Calculated properties

compound	case	method	remark	result
otherwise H-covered Si(001) with a (2×1) reconstruction	reaction Si2H6(g) → SiH3* + SiH3* (dissociative adsorption) at neighbouring atoms of two dimers in one row (bare Ge and bare Ge), 2.36 nm² cell	r2SCAN+rVV10	not checked against measurements	precursor-state adsorption energy before reaction (negative = bound) -0.43 eV; ΔE_rxn from the separated reactants to the product -2.41 eV
silanol-terminated SiO2(101) in the α-cristobalite structure, αOH = 4.9 OH/nm² (single silanols only)	reaction O-Hf(C5H5)(NMe2)2* + H → O-Hf(C5H5)(NMe2)* + HNMe2 (ligand's removal by a hydrogen atom; following O-H* + HfCp(NMe2)3 → O-Hf(C5H5)(NMe2)2* + HNMe2; the grafted Hf is bonded to one O of the surface), 1.63 nm² cell	r2SCAN+rVV10	not checked against measurements; the surface has already gained unpaired spins	precursor-state adsorption energy before reaction (negative = bound) -0.60 eV
otherwise H-passivated Si(111) surface	reaction SbH3(g) → SbH2* + H* (dissociative adsorption) at two neighbouring top atoms (bare Si and bare Si), 1.15 nm² cell	HSE06-D3(BJ)//r2SCAN+rVV10	not checked against measurements	precursor-state adsorption energy before reaction (negative = bound) -1.01 eV; ΔE_rxn from the separated reactants to the product -3.09 eV
Ge(110) surface covered with adsorbed hydrogen	reaction SnH4(g) + H* → SnH3* + H2(g) (exchange with a surface group; the two bonds swap partners) at a surface Ge atom, 1.36 nm² cell	ωB97M-V//r2SCAN+rVV10 with a CCSD(T) cluster correction	not checked against measurements	precursor-state adsorption energy before reaction (negative = bound) -0.23 eV
NH2/NH-terminated β-Si3N4(0001) (6.0 NH2 nm⁻², 6.0 NH nm⁻²)	reaction N-Hf(NMe2)3* + N2H4 → N-Hf(NMe2)2(NHNH2)* + HNMe2 (co-reactant's ligand exchange; following N-H* + Hf(NMe2)4 → N-Hf(NMe2)3* + HNMe2; the grafted Hf is bonded to one NH and one NH2 of the surface), 1.50 nm² cell	HSE06-D3(BJ)//r2SCAN+rVV10	not checked against measurements	precursor-state adsorption energy before reaction (negative = bound) -0.89 eV; reaction energy from separated reactants to separated products -0.16 eV; reaction energy at the most stable site found, from separated reactants to separated products -0.35 eV; pre-desorption reaction energy, from separated reactants to adsorbed products -0.60 eV; energy needed to release the adsorbed product into the gas phase 0.43 eV